{"compound": "Al₂O₃ (amorphous)", "system": "reaction Al-O + H2O → Al-OH + H-O of one molecule with one Al-O bond, at one 1.83 Å bond picked for a low transition state and for a low product, with the attacked Al bonded to 5 O, and the leaving O to 3 Al at angles of 118° and 148° to the bond, with the molecule beside it, before it reacts", "method": "r²SCAN+rVV10", "remark": "a learned potential made the glass; other bonds change too", "distance of the departing oxygen atom from the attacked aluminum atom [angstrom]": 2.96, "d(Al–O) between the attacked atom and the O from the molecule [angstrom]": 1.88, "r(O_mol···H_transferred) [angstrom]": 1.00, "distance between the leaving O and the transferred H [angstrom]": 2.25}